Simulation summary

lanthanum aluminate (space group P63/mmc, No. 194) / DFT-r2SCAN / total magnetic moment per atom: 0.0 μB/atom
GaCrMoTe4 (space group P3m1, No. 156) / r²SCAN+rVV10 / E_form: -0.3 eV per atom
Co2Hf2NbN5 (space group C2/m, No. 12) / DFT-r2SCAN / volume: 11 Å³/atom
In2SnO5 (space group P1) / r²SCAN+rVV10 / E_form: -1.9 eV per atom
ZrNbO4 (space group P-1, No. 2) / DFT-r2SCAN / theoretical density: 6.02 g/cm^3 / decomposition energy (negative if stable): 43 meV/atom / cohesive energy per atom: 7.14 eV per atom / total DOS at the Fermi energy: 0.08 per eV per atom
Ni2O(OH)2 (space group R-3m, No. 166) / r²SCAN+U+rVV10 / E_form: -1.2 eV per atom
La2CoSb3 (space group P63/mmc, No. 194) / r²SCAN+rVV10 / E_form: -0.7 eV per atom
Ca3Cu8O11 (space group P2/m, No. 10) / r²SCAN+U / volume: 12 Å³/atom
Sr2AlGeRu2O10 (space group P2/c, No. 13) / DFT-r2SCAN / total magnetic moment per atom: 0.0 μB/atom
SrV4O9 (space group P4/n, No. 85) / r²SCAN+U / theoretical density: 3.89 g/cm^3 / decomposition energy (negative if stable): 17 meV/atom
BiCoO3 (space group Cc) / DFT-HSE06 / HSE06 mean altermagnetic band splitting: 0.085 eV
La2VTe4 (space group Pbam, No. 55) / r²SCAN+rVV10 / theoretical energy gap: 0.2 eV